First-principles data

Calculations on In7Ga5 intermetallic in Pmm2, #25 with r²SCAN yield an average QTAIM charge of In of 0.07 e and an average QTAIM charge of Ga of -0.10 e.
Calculations on C12H12CdI2N2 in C2/c, #15 with r2SCAN+rVV10 yield an average QTAIM charge of N of -1.20 e, an average QTAIM charge of H of 0.18 e, an average QTAIM charge of Cd of 1.01 e, an average QTAIM charge of C of 0.03 e and an average QTAIM charge of I of -0.58 e.
With r²SCAN, we obtain for Pd2Zn3 in R-3m an average QTAIM charge of Pd of -0.52 e and an average QTAIM charge of Zn of 0.35 e.
With r²SCAN, we obtain for CaVTeO6 in P-31c an average QTAIM charge of Ca of 1.69 e, an average QTAIM charge of V of 2.21 e, an average QTAIM charge of Te of 3.41 e and an average QTAIM charge of O of -1.22 e.
Calculations on RuRh2Pd in R-3m with r²SCAN yield an average QTAIM charge of Ru of 0.18 e, an average QTAIM charge of Rh of -0.05 e and an average QTAIM charge of Pd of -0.09 e.
With r2SCAN+rVV10, we obtain for BaCaS4Si in P21/m, #11 an average QTAIM charge of Ba of 1.53 e, an average QTAIM charge of Ca of 1.55 e, an average QTAIM charge of Si of 2.72 e and an average QTAIM charge of S of -1.45 e.
Calculations on SrPdAg3 intermetallic in P21/m, #11 with r²SCAN yield an average QTAIM charge of Sr of 1.37 e, an average QTAIM charge of Pd of -0.70 e and an average QTAIM charge of Ag of -0.22 e.
With r²SCAN, we obtain for Mo2Ni5Ir2 intermetallic in P-1, #2 an average QTAIM charge of Mo of 0.86 e, an average QTAIM charge of Ni of -0.07 e and an average QTAIM charge of Ir of -0.69 e.